First-principles data

When the reaction C6H4N3* + H2O → benzotriazole + OH* at a full inhibitor layer of benzotriazole (bound by benzotriazole + OH* → C6H4N3* + H2O; 4.2 per nm²) on a-HfO₂ with an OH site density of 6.7 sites/nm² (1.19 nm² cell) is calculated with r²SCAN+rVV10 (remark: one patch of a glass that a learned potential made), the dTS(H–N) of the bond formed in the reaction is 1.19 Å, the dTS(O–Hf) of the bond formed in the reaction is 2.17 Å, the O–H separation at the saddle point for the bond that breaks is 1.30 Å, the shorter of the two scissile nitrogen–hafnium bond distances at the transition state is 2.41 Å, the nitrogen–hafnium distance in the transition state for the longer of the two such bonds broken in the reaction is 3.44 Å and the lower bound on the imaginary frequency of the transition state is 647 cm-1.
We ran transition-state theory on r²SCAN+rVV10 on the reaction HfI4 → HfI3* + I* at a full inhibitor layer of butylphosphonic acid (bound by BuPO3H2 → PC4H10O3* + ½ H2; 5.4 per nm²) on bare Cu(111) slab (1.48 nm² cell, gas at 10 Pa) (remark: not checked against measurements; a higher saddle may lie on the way; a product has no bond to the surface, and might desorb; a surface atom is drawn up, over an unknown barrier; an inhibitor lifts off the surface, over an unknown barrier; an unconfirmed saddle; includes a rearrangement of the surface; the inhibitors move aside, over an unknown barrier; with estimated vibrations) and found that its common logarithm of the rate coefficient for the reverse process (per second) at 250 °C is 6.9.
When the reaction MoOF3* + H2 → MoHOF2* + HF on AlN(0001) with θ(NH₂) = 0.75 and θ(NH₃) = 0.25 on top-layer Al, holding the chemisorbed fragment from N-H* + MoOF₄ → N-MoOF₃* + HF (1.00 nm² cell) is calculated with optB88-vdW//r²SCAN+rVV10 (remark: not checked against measurements; the polar slab has an unscreened field; the precursor's own reaction is doubtful; the reference surface relaxed to a lower form), the energy barrier with respect to the adsorbed state is 1.42 eV, the transition-state energy referenced to the reactants at infinite separation is 1.35 eV, the ΔE_rxn (separated reactants → adsorbed products) is 1.07 eV, the reaction energy between isolated reactants and isolated products is 1.59 eV and the energy of desorption of the volatile product is 0.52 eV.
When the reaction [C2H4S2]H* + Ru(EtCp)2 → [C2H4S2]Ru(EtCp)* + EtCpH (Ru(EtCp)2 = bis(ethylcyclopentadienyl)ruthenium) at a full inhibitor layer of 1,2-ethanedithiol (bound by ethanedithiol + NH2* → C2H5S2* + NH3; 3.4 per nm²) on a-Si₃N₄ with 4.3 NH₂/nm² and 4.3 NH/nm² (1.16 nm² cell, gas at 10 Pa) is calculated with transition-state theory on HSE06-D3(BJ)//r²SCAN+rVV10 (remark: not checked against measurements; its edge-sharing tetrahedra may be unusually reactive; one patch of a glass that a learned potential made; the reference layer relaxed to a lower form; the slab has a lower form; with estimated vibrations), the common logarithm of the rate coefficient for the reverse process (per second) at 250 °C is 4.6 and the base-10 logarithm of the reactive sticking coefficient, 250 °C is -14.9.
We ran transition-state theory on rev-vdW-DF2//r²SCAN+rVV10 on the reaction Ru(EtCp)2 → C14H17Ru* + H* (by C-H scission, on the surface's metal atoms; Ru(EtCp)2 = bis(ethylcyclopentadienyl)ruthenium) at a full inhibitor layer of aniline (bound by aniline → C6H6N* + ½ H2; 3.9 per nm²), less one molecule per cell, on Mo(110), with half a layer of O in threefold hollows (2×1) (1.82 nm² cell, gas at 10 Pa) (remark: not checked against measurements; with estimated vibrations) and found that its Arrhenius activation energy of the reaction from the adsorbed state at 250 °C is 1.34 eV, its log10(k/s⁻¹) from the adsorbed state at 250 °C is 0.6, its common logarithm of the rate coefficient for the reverse process (per second) at 250 °C is 6.5 and its base-10 logarithm of the reactive sticking coefficient, 250 °C is -12.8.
We ran transition-state theory on optB88-vdW//r²SCAN+rVV10 on the reaction C10H23OSi* + H2 → C10H24OSi + H* at a full inhibitor layer of (dimethylamino)dimethyl(octyl)silane (bound by SiMe2(nOct)(NMe2) + H* → SiC10H23* + C2H7N; 2.7 per nm²) on a-Al₂O₃ with an OH site density of 7.2 sites/nm² (1.11 nm² cell, gas at 10 Pa) (remark: r2SCAN+rVV10 missed its lab check on layers' densities and losses; crowded by its periodic images; includes a surface proton's move; one patch of a glass that a learned potential made; the slab has a lower form) and found that its Arrhenius activation energy of the reaction from the adsorbed state at 250 °C is 1.83 eV and its log10(k/s⁻¹) from the adsorbed state at 250 °C is -6.1.
When bis(ethylcyclopentadienyl)ruthenium adsorbed on a full inhibitor layer of aniline (bound by aniline → C6H6N* + ½ H2; 3.0 per nm²), less one molecule per cell, on bare Rh(111) slab (0.99 nm² cell) is calculated with transition-state theory on optB88-vdW//r²SCAN+rVV10 (remark: not checked against measurements; its electronic state is in doubt; r2SCAN+rVV10's magnetism here may be an artefact; with estimated vibrations), the Arrhenius activation energy Ea,des for desorption of the intact molecule, T = 250 °C is 1.12 eV, the common logarithm of k_des in s⁻¹ for the molecularly adsorbed species leaving intact at 150 °C is 4.9, the common logarithm of k_des in s⁻¹ for the molecularly adsorbed species leaving intact at 250 °C is 7.5 and the common logarithm of k_des in s⁻¹ for the molecularly adsorbed species leaving intact at 350 °C is 9.2.
We ran optB88-vdW//r²SCAN+rVV10 on the reaction [C4H9S]* + GaCl3 → Cl* + [C4H9S]GaCl2 at a full inhibitor layer of butanethiol (bound by BuSH → C4H9S* + ½ H2; 5.6 per nm²) on bare TiN(100) (1.78 nm² cell) (remark: not checked against measurements; from a constrained structure, not a true saddle; the reference layer relaxed to a lower form; the top may be a constrained point on the way into the layer) and found that its transition-state energy referenced to the reactants at infinite separation is 0.99 eV.
When the reaction OH* + Si(nBu)(OH)3 → C4H11O3Si* + H2O (Si(nBu)(OH)3 = butyltrihydroxysilane) on methylated amorphous SiO₂ with 2.8 × 10¹⁴ Si-CH₃/cm² and 1.4 × 10¹⁴ OH/cm² (SiOCH model) (1.45 nm² cell, gas at 10 Pa) is calculated with transition-state theory on r²SCAN+rVV10 (remark: this method missed its lab check on sticking probabilities; one patch of a glass that a learned potential made; the slab may have a lower form), the log10 of the site-normalized net reaction rate in s⁻¹ at 150 °C, with competing channels neglected is -7.8, the log10 of the site-normalized net reaction rate in s⁻¹ at 250 °C, with competing channels neglected is -7.0, the log10 of the site-normalized net reaction rate in s⁻¹ at 350 °C, with competing channels neglected is -6.5 and the log10 of the site-normalized net reaction rate in s⁻¹ at 450 °C, with competing channels neglected is -6.1.
We ran rev-vdW-DF2//r²SCAN+rVV10 on the reaction MoCl5 → MoCl4* + Cl* at a full inhibitor layer of acetic acid (bound by AcOH + OH* → C2H3O2* + H2O; 3.4 per nm²), less one molecule per cell, on a-WO₃ with 4.1 OH/nm² (W native oxide model) (1.46 nm² cell) (remark: not checked against measurements; one patch of a glass that a learned potential made) and found that its ΔE_rxn (separated reactants → adsorbed products) is -1.09 eV.
We ran transition-state theory on r²SCAN+rVV10 on tris(acetylacetonato)ruthenium adsorbed on a full inhibitor layer of acetic acid (bound by AcOH → C2H3O2* + ½ H2; 7.6 per nm²), less one molecule per cell, on bare Ru(0001) slab (1.57 nm² cell) (remark: not checked against measurements; with estimated vibrations) and found that its Arrhenius activation energy Ea,des for desorption of the intact molecule, T = 250 °C is 1.01 eV, its log₁₀ of the Arrhenius prefactor for desorption of the intact molecule, in s⁻¹, at 250 °C is 19.6, its common logarithm of k_des in s⁻¹ for the molecularly adsorbed species leaving intact at 150 °C is 7.5, its common logarithm of k_des in s⁻¹ for the molecularly adsorbed species leaving intact at 250 °C is 9.9 and its common logarithm of k_des in s⁻¹ for the molecularly adsorbed species leaving intact at 350 °C is 11.4.
We ran transition-state theory on r²SCAN+rVV10 on the reaction Ru(EtCp)2 → C14H17Ru* + H* (by C-H scission, on the surface's metal atoms; Ru(EtCp)2 = bis(ethylcyclopentadienyl)ruthenium) at a full inhibitor layer of aniline (bound by aniline → C6H6N* + ½ H2; 3.5 per nm²) on W(110)-(2×1)-O (0.5 ML, threefold hollow sites) (1.70 nm² cell, gas at 10 Pa) (remark: not checked against measurements; an unconfirmed saddle; the inhibitors move aside, over an unknown barrier; with estimated vibrations) and found that its Arrhenius activation energy of the reaction from the adsorbed state at 250 °C is 2.30 eV, its log10 of the frequency factor for reaction of the adsorbed molecule in s⁻¹ at 250 °C is 13.5, its log10(k/s⁻¹) from the adsorbed state at 250 °C is -8.7, its common logarithm of the rate coefficient for the reverse process (per second) at 250 °C is 10.9 and its base-10 logarithm of the reactive sticking coefficient, 250 °C is -22.6.
We ran transition-state theory on optB88-vdW//r²SCAN+rVV10 on tetraisopropoxohafnium adsorbed on Si(100)-(2×1):H with one H per dimer atom (2.36 nm² cell, gas at 10 Pa) (remark: not checked against measurements) and found that its log10 θ_mol,eq (fractional, non-reactive) at 250 °C is -6.3.
When the initial uptake of Si3H8 with no inhibitor on Si0.5Ge0.5(100)-(2×1), with one Cl on each dimer atom versus amorphous SiO2 with 4.1 OH per nm² (precursor at 10 Pa) is calculated with transition-state theory on HSE06-D3(BJ)//r²SCAN+rVV10 (no better than guessing on published processes) (remark: r2SCAN+rVV10 missed its lab check on sticking probabilities; first steps on ideal surfaces, not a film's selectivity; one patch of a glass that a learned potential made; the limits are for a further step that takes 1 s or no time; the slab has a lower form; this approach missed its lab check on selectivity; uptake on Cl-terminated SiGe may be too low), the lower-bound Δlog₁₀(uptake rate) at 400 °C (Cl-terminated SiGe minus SiO₂) is -4.9, the lower-bound Δlog₁₀(uptake rate) at 500 °C (Cl-terminated SiGe minus SiO₂) is -4.2, the lower-bound Δlog₁₀(uptake rate) at 600 °C (Cl-terminated SiGe minus SiO₂) is -3.7, the log10 uptake rate ratio (Cl-terminated SiGe over SiO₂, 400 °C, upper bound) is -1.5, the log10 uptake rate ratio (Cl-terminated SiGe over SiO₂, 500 °C, upper bound) is -1.3 and the log10 uptake rate ratio (Cl-terminated SiGe over SiO₂, 600 °C, upper bound) is -1.1.
We ran transition-state theory on rev-vdW-DF2//r²SCAN+rVV10 on the reaction [C5H4N]* + MoO2Cl2 → Cl* + [C5H4N]MoO2Cl* at a full inhibitor layer of pyridine (bound by pyridine → C5H4N* + ½ H2; 5.2 per nm²) on bare cubic TaN(100), distorted (1.54 nm² cell, gas at 10 Pa) (remark: not checked against measurements; a higher saddle may lie on the way; from a constrained structure, not a true saddle; its electronic state is in doubt; the adsorbed precursor is ionized, so this holds only at about one per cell; the ideal slab's distortion is peculiar to this cell; the product can fall back, so it assumes a further step that takes 1 s; the reference layer relaxed to a lower form; the top is only an upper limit; the top may be a constrained point on the way into the layer; with estimated vibrations) and found that its log10 of the site-normalized net reaction rate in s⁻¹ at 250 °C, with competing channels neglected is -36.0, its log10 of the site-normalized net reaction rate in s⁻¹ at 400 °C, with competing channels neglected is -31.3 and its log10 of the site-normalized net reaction rate in s⁻¹ at 550 °C, with competing channels neglected is -28.3.
When MoCl5 adsorbed on a full inhibitor layer of acetic acid (bound by AcOH + OH* → C2H3O2* + H2O; 4.1 per nm²), less one molecule per cell, on a-MoO₃ with 4.1 OH/nm² (Mo native oxide model) (1.46 nm² cell) is calculated with transition-state theory on optB88-vdW//r²SCAN+rVV10 (remark: not checked against measurements; a structure isn't fully relaxed; one patch of a glass that a learned potential made; the reference layer relaxed to a lower form; with estimated vibrations), the Arrhenius activation energy Ea,des for desorption of the intact molecule, T = 400 °C is 0.95 eV, the common logarithm of k_des in s⁻¹ for the molecularly adsorbed species leaving intact at 250 °C is 8.2, the common logarithm of k_des in s⁻¹ for the molecularly adsorbed species leaving intact at 400 °C is 10.3 and the common logarithm of k_des in s⁻¹ for the molecularly adsorbed species leaving intact at 550 °C is 11.5.